Q: What does PBEsol on r2SCAN geometries give for an Hf atom occupying an Ru site in amorphous Ru80P20 (mean over sites) (remark: not checked against measurements; a learned potential made the glass; sites were chosen for an easy hop of the host's atom)?
A: The impurity–vacancy binding energy with a neighboring V_Ru (positive values mean attraction) is 0.34 eV.

Task: estimate the DFT-r2SCAN result for an Na atom occupying an Ru site in amorphous Ru50Ti50 (mean over sites) (remark: not checked against measurements; a learned potential made the glass; only 2 sites gave a value; sites were chosen for an easy hop of the host's atom).
Answer: impurity–vacancy binding energy with a neighboring V_Ru (positive values mean attraction) 0.03 eV

Task: estimate the DFT-r2SCAN result for an Si atom occupying an Ru site in amorphous Ru50Ti50 (mean over sites) (remark: not checked against measurements; a learned potential made the glass; sites were chosen for an easy hop of the host's atom).
Answer: impurity–vacancy binding energy with a neighboring V_Ru (positive values mean attraction) -0.11 eV and E_m into a neighbouring V_Ru 0.58 eV

Task: estimate the PBEsol on r2SCAN geometries result for an Ge atom occupying an Ru site in amorphous Ru80P20 (mean over sites) (remark: not checked against measurements; a learned potential made the glass; sites were chosen for an easy hop of the host's atom).
Answer: impurity–vacancy binding energy with a neighboring V_Ru (positive values mean attraction) 0.32 eV and E_m into a neighbouring V_Ru 0.40 eV

Task: estimate the PBEsol on r2SCAN geometries result for an Pd atom occupying an Ru site in amorphous Ru37Ta37N26 (mean over sites) (remark: not checked against measurements; a learned potential made the glass; only 2 sites gave a value; sites were chosen for an easy hop of the host's atom).
Answer: impurity–vacancy binding energy with a neighboring V_Ru (positive values mean attraction) 0.04 eV

Task: estimate the PBEsol on r2SCAN geometries result for an Pt atom occupying an Ru site in amorphous Ru70Ta30 (mean over sites) (remark: not checked against measurements; a learned potential made the glass; sites were chosen for an easy hop of the host's atom).
Answer: impurity–vacancy binding energy with a neighboring V_Ru (positive values mean attraction) 0.15 eV and E_m into a neighbouring V_Ru 0.26 eV